DFT results

Q: What does SevenNet-l3i5 (machine-learned potential) give for Sc₃SiC [Pm3̄m] (remark: without LO-TO splitting)?
A: The top optical phonon is 488 cm-1.

Task: estimate the LDA result for AlGa₂P₂Sb [Cm] (biaxially strained by +2% in the (100) plane).
Answer: volume 22.9 Å³/atom

Experimentally, ZnSe (F-43m) at ambient pressure has an electronic permittivity of 6.1 (300 K) and a refractive index of 2.42 (infrared).
Q: What does HLE16 give for zinc-blende ZnSe [F-43m] (at 1 GPa)?
A: The mean electronic relative permittivity is 5.118, the long-wavelength refractive index (mean over directions) is 2.262 and the birefringence (extraordinary less ordinary index) is 0.000.

Q: What does PET-OMat-S (machine-learned potential) give for Hf2CrN [Immm]?
A: The bulk modulus is 148 GPa.

Q: What does PBEsol give for CsRb₂TlCl₄ [P2/m]?
A: The calculated band gap is 4.02 eV.

Task: estimate the QSGW result for GaAlN₂ [P4̄m2] (remark: doubtful: the differences between the cells may be largely numerical noise or rounding).
Answer: calculated band gap 5.04 eV

Task: estimate the HSE03 result for W₂MoGeC₄ [P3m1] (biaxially strained by +0.5% in the (112̄0) plane).
Answer: density of states within about 0.2 eV of the Fermi level 0.374 states/eV per atom, energy relative to the unstrained cell 0.591 meV/atom and mean in-plane stress, positive in tension 1.782 GPa

Q: What does PET-MAD-S 1.6 (machine-learned potential) give for V₂WSi₆ [C222] (remark: without LO-TO splitting)?
A: The top optical phonon is 451 cm-1.

Q: What does LDA give for TiSnSe4 [C2/m] (+1.2% biaxial strain in the (100) plane)?
A: The density of states within about 0.2 eV of the Fermi level is 0.421 states/eV per atom, the energy relative to the unstrained cell is 2.010 meV/atom and the mean in-plane stress, positive in tension is 1.181 GPa.

Q: What does vdW-DF give for TaCu [P-6m2]?
A: The density of states within about 0.2 eV of the Fermi level is 0.677 states/eV per atom, the mean Fermi velocity is 4.805 10⁵ m/s, the shear modulus (Hill average) is 44.83 GPa, the Young's modulus (Hill average) is 122.3 GPa, the elastic constant C11 is 231.3 GPa and the elastic constant C12 is 171.0 GPa.

Task: estimate the Stillinger-Weber (force field) result for CdHg₂S₂Se [R3m].
Answer: shear modulus (Hill average) 26.63 GPa, Young's modulus (Hill average) 69.91 GPa, elastic constant C11 101.0 GPa, elastic constant C12 45.87 GPa, elastic constant C13 40.76 GPa and elastic constant C33 102.9 GPa

Q: What does r²SCAN give for SnSiGe₃ [C2/m]?
A: The highest zone-centre vibration of the computed cell is 444.3 cm⁻¹ and the energy of mixing from SnSi4 and SnGe4 in the C2/m structure is 0.669 meV/atom.

Task: estimate the HSE06 result for V₂MoCu [P4/mmm].
Answer: lowest optical phonon at the zone centre (negative if imaginary) 155.5 cm⁻¹

Task: estimate the r²SCAN result for CdZn5Te6 [P3m1] (on the lattice of MgZn5Te6) (remark: without LO-TO splitting).
Answer: top optical phonon 200 cm-1

Task: estimate the r²SCAN result for In₂Se [P3̄m1] (remark: without LO-TO splitting).
Answer: top optical phonon 124 cm-1

Task: estimate the r²SCAN result for YZrBi [I4/mmm] (keeping the ScZrBi lattice).
Answer: mean distance to the nearest neighbour 3.037 Å and mean distance from the Y site to its 5 nearest neighbours 3.062 Å

Q: What does PBEsol give for Zn4SiGeO8 [F-43m]?
A: The mean electronic relative permittivity is 4.320, the long-wavelength refractive index (mean over directions) is 2.078 and the birefringence (extraordinary less ordinary index) is 0.000.

Q: What does PBEsol give for Pt₄AgTi₅ [Pmmm]?
A: The transverse speed of sound in a polycrystal is 2.593 km/s and the elastic Debye temperature is 348.8 K.

Q: What does PBEsol give for SrGa₂S₂Se₂ [Cccm]?
A: The lowest optical phonon at the zone centre (negative if imaginary) is 51.23 cm⁻¹, the mean electronic relative permittivity is 6.113, the mean lattice thermal conductivity at 300 K is 2.671 W/(m K), the mean lattice thermal conductivity at 300 K with a single isotope of each element is 2.705 W/(m K) and the long-wavelength refractive index (mean over directions) is 2.472.

Task: estimate the r²SCAN result for Sc₄RuCo [I422].
Answer: energy of formation -0.32 eV/atom

Q: What does MS-B86bl give for tetragonal GeP (remark: doubtful: it includes the strain energy of another functional's geometry)?
A: The energy relative to the P-3m1 structure is 30.84 meV/atom.

Q: What does PBEsol+SOC give for LiFeTi₂O₆ [R3] (remark: not the ground state)?
A: The largest spin moment on one atom is 3.932 μB and the largest orbital moment on one atom, in size is 0.018 μB.

Q: What does r²SCAN give for Ca₂LaNbO₆ [R3] (biaxially strained by +2% in the (0001) plane)?
A: The calculated smallest direct gap is 4.248 eV.

Task: estimate the r2SCAN+SOC result for L12 Ni3Sn [Pm-3m] (+1.6% uniaxial strain along [001], other dimensions held).
Answer: density of states within about 0.2 eV of the Fermi level 0.679 states/eV per atom, mean Fermi velocity 1.466 10⁵ m/s, energy relative to the unstrained cell 2.636 meV/atom and uniaxial stress, positive in tension 4.194 GPa